First-principles data

| formula | case | method | Si-O distance at the transition state (a bond that the reaction forms) [Å] | N-H distance at the transition state (a bond that the reaction forms) [Å] | oxygen–hydrogen separation in the transition state for the bond that breaks [angstrom] | silicon–nitrogen separation in the transition state for the bond that breaks [angstrom] |
|---|---|---|---|---|---|---|
| single-silanol-terminated (101) surface of α-cristobalite SiO₂ with a hydroxyl density of 4.9 nm⁻² | etch step (*NH)Si(CH3)3 + H2O(g) → *NH2 + Si(CH3)3(OH)(g) (H2O breaking the last Si-N back bond), 1.63 nm² cell | r²SCAN+rVV10 | 2.15 | 1.03 | 2.23 | 1.94 |